{"compound": "YbNi2Sn", "space_group": "Fm-3m", "method": "the free ion's multiplets", "effective magnetic moment of the free f ion at 300 K [μ_B]": 4.5}
{"compound": "FeSO4", "space_group": "Cmcm", "method": "DFT-PBEsol", "D_calc [g/cm³]": 3.79, "Fermi-level density of states [per eV per atom]": 0.56, "measured": "density = 3.65 g/cm³ (α, CrVO4 type, powder, X-ray density)"}
{"compound": "Li₂MnSe₂", "space_group": "Pmn2₁", "method": "r2SCAN+rVV10", "calculated minimum vertical gap between the valence and conduction bands [eV]": 2.63}
{"compound": "Mn2Ni2SbAs", "space_group": "I-42d", "method": "DFT-r2SCAN", "largest site-resolved magnetic moment [μ_B]": 3.78, "magnetisation μ_0M [T]": 0.99, "magnitude of the spin polarization at the Fermi level [%]": 69, "energy advantage of parallel spin alignment over the best alternative arrangement [meV per magnetic atom]": 171}
{"compound": "Li6MgMoO6F2", "space_group": "Fm-3m", "method": "DFT-HSE06", "calculated minimum vertical gap between the valence and conduction bands [eV]": 3.96}
{"compound": "KF₂", "space_group": "R3̄m", "method": "r2SCAN+rVV10", "calculated band gap [eV]": 1.89}
{"compound": "Lu₂Mn₃FeB₄", "space_group": "P4₂/mcm", "method": "DFT-r2SCAN", "average volume per atom [Å³ per atom]": 11.6}
{"compound": "RbCu₂Br₃", "space_group": "Cmcm", "method": "HSEsol", "calculated minimum vertical gap between the valence and conduction bands [eV]": 3.26, "D_calc [g/cm³]": 4.50, "decomposition energy (negative if stable) [meV per atom]": -9}
{"compound": "RbLiWO₄", "space_group": "P6₃", "method": "DFT-PBE", "calculated minimum vertical gap between the valence and conduction bands [eV]": 4.71}
{"compound": "Pb₃PO₂F₇", "space_group": "Amm2", "method": "DFT-HSE06", "calculated band gap [eV]": 5.78}
{"compound": "LuIrB4", "space_group": "Cmmm", "method": "DFT-r2SCAN", "magnetic moment per atom [μB/atom]": 0.00}
{"compound": "NaBa2Ta3O10", "space_group": "I-4m2", "method": "DFT-HSE06", "calculated minimum vertical gap between the valence and conduction bands [eV]": 3.81}